{"compound": "thermal ALD of Ru on Ru(10-15) from Ru(PhEt)(chd), then N2H4", "system": "doses: 10 Pa for 2 s then 100 Pa for 10 s, with 5 s purges, PhEt: ethylbenzene, chd: 1,3-cyclohexadiene", "method": "a mean-field microkinetic model on RPBE//rev-vdW-DF2 (worse than guessing on published processes)", "remark": "this model missed its lab check; every site acts as a step edge in the model; the precursor already loosens a ligand as it lands; the model has no sink for the precursor's carbon, so any that stays limits growth; unlimited, CVD-like growth from an endless supply of gas, with solid C favoured", "net Ru growth per cycle (200 °C) [atoms/nm²]": 1.2, "net Ru growth per cycle (300 °C) [atoms/nm²]": 32, "net Ru growth per cycle (400 °C) [atoms/nm²]": 1400}